Simulation summary

compound  symmetry  system  functional  remark  result  measured
Na2BaSrAs2  P-4m2  -  CAM-B3LYP  -  ΔE_mix vs. F-43m NaSrAs and F-43m NaBaAs 7.518 meV atom⁻¹  -
ScHfIrCu  F-43m  -  MACE-MPA-0 (machine-learned potential)  -  Voigt–Reuss–Hill shear modulus 52.29 GPa; aggregate Young's modulus Y (VRH) 140.4 GPa; C11 204.3 GPa; C12 120.0 GPa; C44 60.38 GPa; isotropic Poisson ratio (VRH) 0.342  -
Mg3Pt2PdGa3  P-62m  -  DFT-PBEsol  without LO-TO splitting  highest-frequency Γ mode without LO–TO splitting 249 1/cm  -
LaPdGa2Si  Imm2  -  DFT-r2SCAN  -  N(E) within ~0.2 eV of E_F 0.247 states/eV per atom  -
Eu2Cu2SiGe  P-6m2  -  DFT-PBEsol  -  lowest zone-center optical phonon frequency (negative if imaginary) 78.48 1/cm  -
C15 YbCo2  -  +3% biaxial strain in the (001) plane  PBEsol+SOC  4f moments left out  N(E) within ~0.2 eV of E_F 1.304 states/eV per atom; maximum atom-resolved spin moment 1.376 Bohr magnetons; maximum on-site orbital magnetic moment (absolute value) 0.107 Bohr magnetons  -
Ti4V4C3N  I4mm  -  PBEsol+DMFT  -  largest local d moment surviving at long times in the paramagnet 0.402 Bohr magnetons; max. d-shell μ_inst 1.904 Bohr magnetons; quasiparticle mass enhancement 1.385  -
molybdenum mononitride (MoN)  P63/mmc  +1.5% uniaxial strain along [0001]  DFT-r2SCAN  -  a 2.835 Å; c-axis lattice parameter 11.57 Å; density ρ 9.071 g/cm3; ⟨d_NN⟩ 2.164 Å; minimum first-shell coordination distance d_min of Mo 2.143 Å; first-shell Mo bond distance (max.) 2.226 Å  unstrained MoN (hexagonal): density = 9.2 g/cm³ (298 K)
Mg2ZnCdSe4  Cm  +2% biaxial strain in the (010) plane  DFT (LDA)  -  V/N 26 Å^3/atom  -
Al4NAs3  Amm2  +3% biaxial strain in the (010) plane, other dimensions held  DFT-r2SCAN  -  strain-induced change in total energy 19.95 meV atom⁻¹; average in-plane stress (tensile positive) 5.226 GPa  -
CdHg2Zn3S6  P3m1  -  DFT-r2SCAN  -  orientationally averaged effective hole mass (harmonic average) 0.351 m₀  -
Ti2RuMoC4  P2/m  -  r2SCAN-L  -  N(E) within ~0.2 eV of E_F 0.338 states/eV per atom  -
CsH2N  Cm  -  DFT (LDA)  -  calculated band gap 1.9 eV  -
SrIn2I4  C2/m  at 4 GPa  r2SCAN+SOC  -  V/N 35 Å^3/atom  -
TiTa2Mo  P4/mmm  -  DFT-PBEsol  -  N(E) within ~0.2 eV of E_F 1.360 states/eV per atom; mean Fermi velocity ⟨v_F⟩ 3.932 10⁵ m/s; Voigt–Reuss–Hill shear modulus 36.58 GPa; aggregate Young's modulus Y (VRH) 103.0 GPa; C11 294.0 GPa; C12 147.2 GPa  -
KAlSiO4  I-4  -  DFT-PBEsol  -  C13 38.01 GPa; C33 87.56 GPa; C44 5.77 GPa; isotropic Poisson ratio (VRH) 0.354  -